## orthorhombic RuCoIrNiSi8 (space group Pmm2)
PET-OMat-S (machine-learned potential) results
remark: doubtful: the cell and its end members may not have kept one structure
formation energy referenced to the Pmmm phases of RuCo2NiSi8 and RuIr2NiSi8: 3.677 meV/atom